cubic copper (Fm-3m), substitutional Cl-S pair (both on Cu sites), 108-site supercell / RPBE on rescaled r²SCAN geometries (remark: not checked against measurements; the two sharing one site, which wasn't tried, may be lower; the interaction reaches far, so further shells and periodic images may matter; only an order of magnitude, with no vibrational entropy) / log₁₀ K_pair at 100 °C (dilute-limit equilibrium ratio of pair concentration to the product of isolated-solute concentrations, all per host atom): 6.7 / log₁₀ K_pair at 400 °C (dilute-limit equilibrium ratio of pair concentration to the product of isolated-solute concentrations, all per host atom): 4.2